{"compound": "F-terminated α-Al2O3(0001) (10.2 F/nm²)", "system": "ligand transfer F* + SiHCl(CH3)2 → H* + SiFCl(CH3)2, which hands H to a top Al atom (originally bonded to 2 O and 2 F), 1.37 nm² cell", "method": "r2SCAN+rVV10", "remark": "the starting site has a lower form", "bond distance of the new H–Al bond in the final state [Å]": 1.55}